DFT results

hybrid DFT (HSE06) gives a Mg-for-Ca substitution in CaRu₂P₂ in #139 (substitution level 1/5) an energy of substitution of 1.38 eV. DFT (PBEsol) gives a neutral La vacancy in BaMg3La2 in P4/mmm (24-atom cell, from the pure elements) a formation enthalpy of 1.59 eV. DFT (LDA) predicts that a thin (100)-oriented layer of Y₈Ag₂Ga (thickness ≈ 8 Å, indices referred to the ordered cell, Cd substituted for the outermost Ag) has a DOS within ~0.2 eV of E_F of 1.332 states/eV per atom. DFT (r2SCAN) gives KInSbH in #160 a theoretical band-gap energy of 1.19 eV. DFT (r2SCAN) predicts that a neutral missing Si atom in ordered PtGe₀.₅Si₀.₅ in #11 (32-atom host supercell) has a DOS within ~0.4 eV of E_F of 0.244 states/eV per atom. TPSS gives a (001) slab of chlorargyrite (AgCl) (10.9 Å slab) an E_vac − E_VBM of 5.49 eV. In the lab, AgCl (Fm-3m) shows an ionisation energy of 6 eV (photoemission threshold). SevenNet-0 (machine-learned potential) gives Mo₃Ga₂B₂ in #71 (remark: doubtful: the cell and its end members may not have kept one structure) a mixing energy relative to Mo₃B₄ and Mo₃Ga₄ in the Immm structure of 265.9 meV atom⁻¹. WC predicts that a (112̄0) slab of NiCu₅ in #164 (7.5 Å slab) has a DOS within ~0.2 eV of E_F of 0.499 states/eV per atom, an electron spin polarization in an energy window around E_F of -22.10 % and a maximum local spin moment of 0.473 Bohr magnetons. DFT (LDA) gives a (101) slab of Nb₅IrRh₄ in #123 (5.6 Å slab) a work function Φ of 4.38 eV. hybrid DFT (HSE06) gives CsAcS2 in R3m a theoretical band-gap energy of 3.78 eV. DFT (PBEsol) predicts that a thin (101̄0)-oriented layer of CrRh₂ (thickness of about 12 Å, with substitution of the outermost Rh by Pd) has a work function Φ of 4.87 eV. BEEF-vdW predicts that Bi₅S₇ in #12 has a DOS within ~0.4 eV of E_F of 0.307 states/eV per atom. MS-B86bl predicts that the (100) surface of Sr2SnSb2 in P4/mbm (16.4 Å film) has a theoretical band-gap energy of 0.00 eV. DFT (r2SCAN) gives a Se-for-Mg substitution in karrooite (MgTi₂O₅) (substitution level 1/6) a theoretical width of the largest electronic gap close to E_F of 1.967 eV and a theoretical E_gap (HOMO-LUMO) of 1.151 eV. In the lab, undoped MgTi2O5 (Cmcm) shows a band gap of 3.6 eV (298 K). r²SCAN+SOC predicts that a neutral Ta-on-W antisite (site 4 of 6) in TaNbW14 in Cmmm (32-atom cell, from the pure elements) (remark: doubtful: it includes the strain energy of another functional's geometry) has a formation enthalpy of -0.37 eV. mBEEF gives an Ag-for-Ir substitution in TaIrSi in #62 (x_Ag = 12.5%) a DOS within ~0.4 eV of E_F of 0.357 states/eV per atom. r²SCAN+SOC predicts that a (001) slab of Mg₂IrZn₂ in #15 (13.2 Å slab) has a work function Φ of 3.73 eV. SCAN predicts that a Pb-for-Sn substitution in Ti₆PtSn₂ in #189 (substitution level 1/6) (remark: doubtful: it includes the strain energy of another functional's geometry) has an energy of substitution of 0.62 eV. DFT (PBEsol) predicts that LaSe₂ in #14 has an atomic volume of 25.0 Å3/atom. r²SCAN+D3(BJ) gives a neutral Cd vacancy (site 2 of 2) in Cd2HgS3 in P63mc (36-atom cell) (remark: doubtful: the moment doesn't fit the electron count, so bands are partly filled on this k-mesh) a theoretical width of the largest electronic gap close to E_F of 0.739 eV and a theoretical E_gap (HOMO-LUMO) of 0.000 eV. DFT (PBEsol) gives the (110) surface of Sc2Zr2O7 in C2/m (10.6 Å film) (remark: doubtful: the cells may differ in a second way, such as a distortion that only some of them made, so their differences needn't come from the stated change) a theoretical band-gap energy of 3.94 eV. DFT (PBEsol) predicts that a (112̄0) slab of Co₂NiAl₃ in #156 (5.4 Å slab) has a net magnetic moment μ of 0.49 μB/atom. hybrid DFT (HSE06) gives Pb3SnSe4 in Cmmm a theoretical width of the largest electronic gap close to E_F of 0.249 eV and a theoretical E_gap (HOMO-LUMO) of 0.249 eV. DFT (PBEsol) gives a La-for-Hf substitution (site 2 of 2) in HfSnO₄ in #47 (substitution level 1/4) (remark: doubtful) a net spin magnetisation per cell of 0.402 Bohr magnetons and a maximum local spin moment of 0.060 Bohr magnetons. r²SCAN+D3(BJ)-ATM predicts that Sr3Nb2O7 in I4/mmm has a DOS within ~0.4 eV of E_F of 0.229 states/eV per atom. DFT (LDA) gives a nanosheet of TlAu₃O₆ in #12 (1 ML) a theoretical band-gap energy of 1.56 eV. DFT (PBEsol) predicts that the (10-11) surface of Au3In3Sn in R-3 (13.1 Å film) (remark: doubtful) has a DOS within ~0.2 eV of E_F of 0.401 states/eV per atom. TASK gives the (001) surface of CeNbO4 in I41/a (11.2 Å film) a net magnetic moment μ of 0.17 μB/atom. DFT (r2SCAN) gives CsK₃Hf₄Te₈ in #160 an atomic volume of 32.1 Å3/atom. hybrid DFT (HSE06) gives a neutral Ge-on-Sn antisite (next to 3 Ge and 1 Sn) in Sn₃Ge₂Si₂ in #1 (28-atom simulation cell, with respect to the elemental phases) (remark: doubtful: it includes the strain energy of another functional's geometry) a formation enthalpy of -0.02 eV. HSE06+D3(BJ) gives ZrTe₂S in #11 (remark: doubtful: it includes the strain energy of another functional's geometry) a formation energy from the elements of -1.05 eV per atom. HSE06+D3 gives Pt4S3Se5 in Pm a theoretical E_g (direct) of 0.996 eV.